DFT results

compound & symmetry & theory & result \\
\hline
hexagonal Y₂O₂S & P6₃/mmc, hexagonal & rev-vdW-DF2 & magnetic moment 0.00 μ_B/atom \\
RaBaI2F2 & P4mm & r²SCAN & formation enthalpy -3.17 eV per atom \\
monoclinic RaAsS₃ & P2₁/c, monoclinic & G0W0@r2SCAN & calculated Eg,dir − Eg (G0W0, no excitonic effects) 0.01 eV \\
MnNiAsP & P3m1 & r²SCAN & formation enthalpy -0.41 eV per atom \\
hexagonal PtY₂As₂ & P6₃mc, hexagonal & r²SCAN & energy width of the hyperbolic regime 0.00 eV; chroma in the L*a*b* color space 8; CIELAB L* 69; CIELAB red–green component 8; b* 0.00; minimum plasma frequency over polarization directions 1.86 eV \\
orthorhombic Mg₅Na₄Se₅Cl₄ & Pmn2₁, orthorhombic & r²SCAN & maximum longitudinal piezoelectric constant e33 0.63 C/m2; maximum longitudinal piezoelectric strain coefficient 28.2 pC/N; highest longitudinal piezoelectric g constant 344.0 mV m/N; max. piezoelectric shear coefficient d_shear 34.1 pC/N; dh 6.7 pC/N; largest squared coupling factor of the longitudinal thickness mode 14.0 % \\
tetragonal BeLiF₃ & P4̄2₁c, tetragonal & r2SCAN+rVV10 & lowest optical phonon frequency ω_opt(Γ) 32 1/cm; highest zone-centre phonon wavenumber with the longitudinal-optical (LO) correction 972 1/cm \\
trigonal Pb₄TaSe₂ & P3m1, trigonal & r2SCAN+rVV10 & magnetic moment 0.00 μ_B/atom \\